Computed values

* a-InGaZnO4 (cooling rate 270 K/ps), O atom (neighbours Ga at 1.84 Å (which has 4 O), In at 2.12 Å (4 O), In at 2.16 Å (5 O)), quenched, defect-free, sample ID 7, 1 eV broadening applied, energy calibrant: measured ZnO peak: LAK with a full core hole on r2SCAN geometries (remark: not checked against measurements; a learned potential made the glass) peak absorption cross section at the oxygen K edge (1st peak out of 5) 1.07 Mb, O K-edge absorption cross section at the 2nd of 5 peaks 0.82 Mb, maximum cross-section of the 3rd of 5 peaks in the O K-edge absorption spectrum 0.81 Mb, O K-edge NEXAFS peak height (absolute cross section, 4th of 5 peaks) 0.45 Mb, O K-edge NEXAFS peak height (absolute cross section, 5th of 5 peaks) 0.40 Mb